r2SCAN run on hexagonal YMgZn (space group P6₃/mmc, no. 194) finished: mean net atomic charge of Y from Bader analysis = 1.41 e, mean net atomic charge of Mg from Bader analysis = 1.03 e, mean net atomic charge of Zn from Bader analysis = -2.44 e
HSE06 run on rhombohedral FrRb₂Au₃P₂ (space group R-3m, no. 166) finished: calculated energy gap = 1.8 eV
r2SCAN run on orthorhombic YPtSn₃ (space group Cmmm, no. 65) finished: Sn 5p orbital occupancy per atom = 2.7, mean energy of the filled tin 5p states measured from the Fermi level = -3.66 eV
r2SCAN run on tetragonal Zr₂TiO₆ (space group P4₂/mnm, no. 136) finished: conduction-band effective mass = 3.00 mₑ